DFT results

* F1 Mg1 N1 Zn1 in No. 187, (0001) biaxial strain, ε = -3%: PBEsol strain perpendicular to the (0001) plane 1.655 %
* CuZnO2 in P3m1: PBEsol (remark: doubtful) maximum local spin moment 0.132 μB
* Ga2 In1 N3 in No. 156: LDA cell volume per atom 12.5 Å³/atom
* Hf1 O4 W1 in No. 123: revPBE DOS within ~0.2 eV of E_F 0.681 states/eV per atom
* Al2 Lu1 O6 Y1 in No. 14: r2SCAN lattice parameter a 5.227 Å, b-axis lattice constant 5.261 Å, unit-cell edge length c 10.16 Å, mass per unit volume 5.702 g/cc, average nearest-neighbour interatomic distance 1.845 Å, cell angle beta (conventional cell) 120.4 °
* beta-Si3N4, P = 4 GPa, initial space group P63/m: rSCAN (remark: doubtful: it includes the strain energy of another functional's geometry) ΔH relative to I-43d -79.16 meV per atom
* Nb1 S2 Se6 W3 in No. 6: GFN1-xTB (tight binding) theoretical electronic band gap 0.00 eV
* Ca1 O6 Sr1 Ti2 in No. 44: PBE theoretical electronic band gap 2.24 eV
* rocksalt ZrN: optB88-vdW DOS within ~0.2 eV of E_F 0.341 states/eV per atom, mean Fermi speed 10.05 10⁵ m/s
* Co2PdNi2 in R-3m, +1% biaxial strain in the (0001) plane: PBEsol DOS within ~0.2 eV of E_F 1.270 states/eV per atom, spin polarization around the Fermi energy -73.70 %, maximum local spin moment 1.777 μB, E(ε) − E(0) 3.052 meV per atom, half-trace of the in-plane stress tensor (compression negative) 4.273 GPa
* hcp Ir in P63/mmc, +1% biaxial strain in the (0001) plane: GFN1-xTB (tight binding) frequency of the lowest Γ-point optical mode (negative values denote imaginary frequencies) 66.02 cm-1
* Ga1 In1 O3 in No. 140, at 5 GPa: PBEsol volume change -2.931 %
* 6H-GeC, initial symmetry P63mc: WC (remark: doubtful: it includes the strain energy of another functional's geometry) formation energy per atom 0.42 eV atom⁻¹
* Al3 Ga1 In2 N6 in No. 8: PBEsol (remark: doubtful) m_h* (harmonic average over directions) 0.573 m0
* L10-ordered MnGa: r2SCAN total magnetic moment per atom 1.45 μB per atom
* Lu1 O4 Ta1 in No. 115: GW (G₀W₀@PBE) (remark: doubtful) theoretical electronic band gap 2.34 eV
* C1 Ge3 Si6 Sn2 in No. 8: r2SCAN DOS within ~0.4 eV of E_F 0.093 states/eV per atom
* inverse spinel MgGa2O4 in No. 74: PBEsol formation energy per atom -2.22 eV atom⁻¹
* Al1 B1 Sb2 in No. 160, (0001) biaxial strain, ε = +1%: PBE E(ε) − E(0) 1.951 meV per atom, half-trace of the in-plane stress tensor (compression negative) 1.259 GPa
* Pt1 S7 Se1 Sn3 in No. 160, ε_[0001] = +1%, uniaxial: PW91 (remark: doubtful) conduction-band effective mass 0.53 m0
* Ge3Si in R-3m, +1.5% shear strain between [11-20] and [1-100]: PBE E(ε) − E(0) 0.879 meV per atom, shear stress 0.820 GPa
* O9 Si3 Y2 in No. 193, using the La2Si3O9 cell parameters: HSE06@PBE theoretical lowest direct band-gap energy E_dir 6.311 eV
* Se2 Zr1 in No. 14: PBEsol mass per unit volume 6.104 g/cc, average nearest-neighbour interatomic distance 2.647 Å, lattice parameter a 6.273 Å, b-axis lattice constant 6.668 Å, unit-cell edge length c 6.548 Å, cell angle beta (conventional cell) 98.18 °; vs experiment: Se2 Zr1 (P-3m1): density 5.47 g/cm³
* Mg1 O6 Sn5 in No. 8: PBE m_h* (harmonic average over directions) 1.060 m0